{"formula": "V_O near the a-Al2O3/a-In3GaZn2O8 interface", "case": "5.2 Å into the amorphous Al2O3 from interface 1, at a site bonded to 4 Al", "xc": "HSE06", "remark": "one site in one model; one charge is only metastable; this method missed its lab check", "thermodynamic transition level ε(+1/0) relative to the valence band maximum of amorphous In3GaZn2O8 [eV]": 3.16, "Ec − E(+1/0), amorphous In3GaZn2O8 [eV]": -0.90, "thermodynamic transition level ε(+1/0) relative to the valence band maximum of amorphous Al2O3 [eV]": 3.25, "Ec − E(+1/0), amorphous Al2O3 [eV]": 2.19}
{"formula": "interstitial O near the interface of amorphous HfO2 on amorphous In3GaZn2O8", "case": "5.9 Å into the amorphous HfO2 from interface 1, bonded to 2 Hf + 1 O at charge +2, bonded to 3 Hf at charge -2", "xc": "HISS", "remark": "one site in one model; includes a wider rearrangement of the stack; the defect moves or rebonds away from this site; not converged with the cell's size; the same calculation in HSE06 missed its lab check", "thermodynamic transition level ε(0/-2) relative to the valence band maximum of amorphous In3GaZn2O8 [eV]": 1.95}